We ran rev-vdW-DF2 on N2 adsorbed on Rh(111) precovered with 1.9 (EtCp) per nm² (1.57 nm² cell) and found that its smallest bond length between N of the adsorbate and Rh of the surface is 1.90 Å and its length of the N–N bond in the adsorbed state is 1.13 Å.